First-principles data

1. Hf3Ru2Pd in P4/mmm: DFT (PBEsol) (remark: without LO-TO splitting) top zone-centre optical mode 192 cm^-1